DFT results

silyl-transfer reaction MoI₄ + SiH₄ → Mo(SiH₃)I₃ + HI in the gas phase by ωB97X-D3(BJ) → length of the new molybdenum–silicon bond in the first reaction product 2.46 Å, MBO(Mo–Si) for the new bond in the first product 1.02, Hirshfeld charge q(Mo) in the first product 0.30 e, distance between the newly bonded H and I atoms in the second product 1.61 Å, Mayer bond order between the newly bonded H and I atoms in the second product 0.99